Computed values

[Sb(NH$_{2}$OH)(OH)$_{3}$]⁰(aq), seesaw, singlet, ligand bound by 1 amine N, protonated at O on N; ligand, in any protonation state: hydroxylamine
functional: B3LYP-D4/C-PCM with 12 explicit outer waters
average Sb–N(amine) bond length: 2.685 angstrom
d$_{avg}$(Sb–OH): 2.042 angstrom
H-bond count with outer waters (solute as donor): 3
number of hydrogen bonds accepted from outer-sphere water molecules: 5

[Sb(C$_{2}$H$_{4}$NO$_{2}$)(OH)$_{3}$]- in aqueous media, seesaw, singlet, ligand bound by 1 amine N; ligand, in any protonation state: glycinate
functional: B3LYP-D4/C-PCM with 12 explicit outer waters
average Sb–N(amine) bond length: 2.515 angstrom
d$_{avg}$(Sb–OH): 2.061 angstrom
H-bond count with outer waters (solute as donor): 3
number of hydrogen bonds accepted from outer-sphere water molecules: 7